- TiCoRuAl in F-43m, #216: PBEsol E_f -0.73 eV/atom
- LiPdF5 in C2/c: r²SCAN E_f -1.91 eV/atom
- HoCo3O6 in C2/m, #12: r²SCAN E_f -1.97 eV/atom
- Zn6GaAlSb4Te5 in P21, #4: r2SCAN+rVV10 E_f -0.34 eV/atom